DFT results

bare Ru(0001), surface Ru atom (bonded to 9 Ru, and to C of the adsorbate; level with the adsorbate-free surface's top heavy atom) beside the adsorbed product of the step aniline → NHPh* + H* (aniline dissociates at a bond to H), coverage 0.99 per nm² by r2SCAN+rVV10 (remark: the product may have lower forms) → minimum bond distance r_min(Ru–Ru) 2.60 Å, longest Ru–Ru bond length 2.74 Å, surface–adsorbate Ru–C bond length 2.17 Å